Computed values

formula; symmetry; method; spin-splitting energy ΔE (VB) [meV]; linear spin-splitting coefficient for holes [eV Å]; energy separation of the spin-split conduction bands [meV]; conduction-band spin-splitting coefficient α [eV Å]
C7H12N2O3; P-1; r2SCAN + spin-orbit coupling; 0.00; 0.00; 0.00; 0.00